{"compound": "MnGe(BO₃)₂", "space_group": "R3̄", "system": "T = 600 K", "method": "r2SCAN+U", "frequency ω at which the normalized cumulative κL of 100 nm grains reaches 50% [cm^-1]": 118, "frequency ω at which the normalized cumulative κL of 100 nm grains reaches 90% [cm^-1]": 335}
{"compound": "rhombohedral Cr2S3", "space_group": "R-3", "system": "at 600 K", "method": "r2SCAN", "frequency ω at which the normalized cumulative κL of 100 nm grains reaches 50% [cm^-1]": 92, "frequency ω at which the normalized cumulative κL of 100 nm grains reaches 90% [cm^-1]": 178}
{"compound": "brownmillerite Ca₂FeGaO₅", "system": "T = 600 K", "method": "r2SCAN+U", "frequency ω at which the normalized cumulative κL of 100 nm grains reaches 50% [cm^-1]": 75, "frequency ω at which the normalized cumulative κL of 100 nm grains reaches 90% [cm^-1]": 383}
{"compound": "α-BeCl2", "space_group": "Ibam", "system": "at 300 K", "method": "r2SCAN+rVV10", "frequency ω at which the normalized cumulative κL of 100 nm grains reaches 50% [cm^-1]": 126, "frequency ω at which the normalized cumulative κL of 100 nm grains reaches 90% [cm^-1]": 260}
{"compound": "YScSi₂O₇", "space_group": "C2", "system": "T = 600 K", "method": "r2SCAN", "frequency ω at which the normalized cumulative κL of 100 nm grains reaches 50% [cm^-1]": 94, "frequency ω at which the normalized cumulative κL of 100 nm grains reaches 90% [cm^-1]": 443}
{"compound": "La3O3S", "space_group": "R-3", "system": "at 600 K", "method": "r2SCAN", "frequency ω at which the normalized cumulative κL of 100 nm grains reaches 50% [cm^-1]": 62, "frequency ω at which the normalized cumulative κL of 100 nm grains reaches 90% [cm^-1]": 125}
{"compound": "LaMnSbO6", "space_group": "P312", "system": "at 600 K", "method": "r2SCAN+U", "frequency ω at which the normalized cumulative κL of 100 nm grains reaches 50% [cm^-1]": 81, "frequency ω at which the normalized cumulative κL of 100 nm grains reaches 90% [cm^-1]": 286}
{"compound": "Ba₃Ho₂Cu₂PtO₁₀", "space_group": "C2/m", "system": "T = 600 K", "method": "r2SCAN", "frequency ω at which the normalized cumulative κL of 100 nm grains reaches 50% [cm^-1]": 56, "frequency ω at which the normalized cumulative κL of 100 nm grains reaches 90% [cm^-1]": 296}